Q: What does HSE06 give for a Gd atom occupying a Ga lattice site (Gd$_{\mathrm{Ga}}$) in zinc blende gallium monophosphide (remark: this charge state isn't settled)?
A: The distance from the Gd atom to its nearest neighbour, P (charge +1) is 2.64 Å, the displacement of the Gd atom from the lattice site (charge +1) is 0.67 Å, the distance from the Gd atom to its nearest neighbour, P (charge 0) is 2.60 Å and the displacement of the Gd atom from the lattice site (charge 0) is 0.29 Å.